DFT results

Calculations on a neutral Ag vacancy defect ($\mathrm{Vac_{Ag}}$) (next to 4 Ag, 8 Ba and 2 Pd) in Ba$_{6}$PdAg$_{5}$ in C2/m (36 atoms/cell) with WC yield an average DOS within approximately ±0.4 eV of the Fermi level of 0.778 states/eV per atom.
Calculations on a neutral Ca vacancy defect ($\mathrm{Vac_{Ca}}$) (next to 7 Au, 1 Ca and 6 Sn) in Ca$_{2}$Au$_{3}$Sn$_{2}$ in C2/m (42-atom supercell, elemental reference states) with PET-MAD-S 1.6 (machine-learned potential) yield an E$_{form}$ of 2.7 eV.
Calculations on the (001) face of Al in P4$_{1}$32 (8.7 Å slab) with CHGNet 0.3.0 (machine-learned potential) yield an E$_{surf}$ of 0.5 J/m^2. Experiment gives Al (fcc, Fm-3m) a mean surface energy of 1.1 J/m².
Calculations on the (11$\bar{2}$0) face of Sc$_{2}$HfIr$_{2}$ in P$\bar{3}$m1 (4.5 Å slab) with HSE06 yield an average DOS within approximately ±0.2 eV of the Fermi level of 0.750 states/eV per atom.
With PBEsol, we obtain for Y5AsSb4 in I4/mmm a calculated electronic band gap of 0.0 eV.
Calculations on Ti substituting for Zr ($\mathrm{Ti_{Zr}}$) (6-fold site) in Zr$_{4}$C$_{3}$P in P6$_{3}$/mmc (1/24 substitution) with HSE06 yield an average DOS within approximately ±0.4 eV of the Fermi level of 0.160 states/eV per atom.
Calculations on Au substituting for Hg ($\mathrm{Au_{Hg}}$) in Mg$_{2}$CdHgSe$_{4}$ in I$\bar{4}$2m (1/4 substitution) with PBEsol yield a substitutional energy of 1.4 eV.
With HSE06, we obtain for a (11-20) film of Zr3O (about 11 Å thick, with Sn for the outermost Zr) a calculated electronic band gap of 0.0 eV.
Calculations on the (010) face of AgAlS$_{2}$ in Pna2$_{1}$ (11.8 Å slab) with mBEEF yield a valence band maximum below the vacuum level of 6.5 eV.
Calculations on CuAl$_{3}$ in R$\bar{3}$m with PBEsol yield an average DOS within approximately ±0.2 eV of the Fermi level of 0.369 states/eV per atom.
With PBEsol, we obtain for the (101) face of RbSrSb in P4/nmm (9.3 Å slab) a valence band maximum below the vacuum level of 2.8 eV.
Calculations on a neutral Mo vacancy (6-fold site) in Mo2V2S7Te in P3m1 (36-atom cell, from the pure elements) with HSE06+D3(BJ) (remark: doubtful: it includes the strain energy of another functional's geometry) yield an E$_{form}$ of 7.1 eV.
Calculations on the (100) face of AcHO$_{2}$ in P2$_{1}$ (8.5 Å slab) with HISS yield a calculated electronic band gap of 4.8 eV.
With PBEsol, we obtain for a (010)-oriented film of Sr$_{2}$FeTaO$_{6}$ (approximately 11 Å thick, with Se on the outermost O sites) a mean nearest-neighbour distance of 2.091 Å, a thickness between the outermost atoms of 12.21 Å and a minimum distance d$_{min}$ from a substitution site to any atom in the rest of the slab of 2.243 Å.
Calculations on a neutral Ni vacancy (site 2 of 4) in ScNi8Au3 in R3m (36-atom cell, from the pure elements) with HSE06 (remark: doubtful: it includes the strain energy of another functional's geometry) yield an E$_{form}$ of 0.8 eV.
Calculations on the (001) surface of Fe3Co4 in I4/mmm (9.8 Å film) with r2SCAN (remark: doubtful: it includes the strain energy of another functional's geometry) yield an E$_{surf}$ of 2.8 J/m^2.